First-principles data

* wurtzite Al0.75Sc0.25N with Si on 6.25% of the cation sites and compensating vacancies on 2.08% of the cation sites, (0001) film at +1% biaxial strain, one quasi-random Al32Sc12Si3N48 cell, single domain: DFT-r2SCAN (remark: not checked against measurements) elastic stiffness constant C11 311 GPa, elastic stiffness constant C12 131 GPa, elastic stiffness constant C13 115 GPa, elastic stiffness constant C33 221 GPa, elastic stiffness constant C44 107 GPa
* wurtzite ZnO with Mg on 25% of the cation sites, stress-free, one quasi-random Zn36Mg12O48 cell, single domain: DFT (LDA) (remark: not checked against measurements) elastic stiffness constant C11 215 GPa, elastic stiffness constant C12 131 GPa, elastic stiffness constant C13 117 GPa, elastic stiffness constant C33 215 GPa, elastic stiffness constant C44 41 GPa